Calculated properties

Be$_{2}$F$_{3}$I [Cm], uniaxially strained by +1.5% along [010], zero transverse strain | HSE06+BSE | binding energy E$_{b}$ of the lowest-energy direct exciton: 1.536 eV | lowest bright exciton energy: 4.696 eV | 589 nm refractive index with excitonic contributions included: 1.650
Bi2SbAsS6Se2 [P1] | PET-MAD-S 1.6 (machine-learned potential) | arithmetic mean of the Voigt and Reuss shear moduli: 6.01 GPa | Young's modulus (Voigt–Reuss–Hill average): 15.93 GPa | ν$_{VRH}$: 0.325 | longitudinal sound velocity v$_{l}$ (polycrystalline): 2.297 km s⁻¹ | polycrystalline shear wave velocity: 1.171 km s⁻¹ | Θ$_{D}$ (elastic): 125.1 K
La$_{3}$BiSe$_{2}$ [P$\bar{3}$m1] | r2SCAN meta-GGA | volume: 31.1 A^3/atom
ordered In$_{0.375}$Ga$_{0.625}$P$_{0.875}$Sb$_{0.125}$ [Pm] | r2SCAN meta-GGA | lattice parameter a: 6.987 angstrom | lattice parameter b: 4.022 angstrom | lattice constant c: 13.44 angstrom | crystallographic density D$_{x}$: 4.603 g/cm³ | mean nearest-neighbor separation: 2.424 angstrom | lattice angle β of the conventional cell: 99.91 °